{"formula": "BaCeZn2Si2", "sg": "P-3m1", "xc": "r²SCAN", "net magnetization [μB per atom]": 0.0}
{"formula": "MnPd4Pt4", "sg": "I4/mmm", "xc": "r²SCAN", "L* value": 84, "CIELAB a*": 1, "colour coordinate b*": 4, "colour coordinate C* (CIELAB)": 4}